Simulation summary

ordered Hf0.5Zr0.5N (space group P3m1, No. 156)
functional: LDA
computed band gap: 0.00 eV

TiBaO3 (space group Amm2, No. 38), -4.5% biaxial strain parallel to (010), zero out-of-plane strain
functional: GW (G₀W₀@PBE)
computed band gap: 3.78 eV
experiment: unstrained TiBaO3 (phase not stated): band gap = 3.41 eV (polycrystal, thermal gap extrapolated to 0 K from high-temperature redox enthalpies, high-temperature equilibrium conductivity)

Hf2YKSe6 (space group Amm2, No. 38)
functional: HSE06@PBE
computed band gap: 1.06 eV

TaGa (space group P4/mmm)
functional: PW91
computed band gap: 0.00 eV